When CsRb2Br3F6 [C2/m] is calculated with PBEsol+D3(BJ) (remark: doubtful: it includes the strain energy of another functional's geometry), the energy of mixing from RbBrF2 and CsBrF2 in the R-3m structure is 0.128 meV/atom.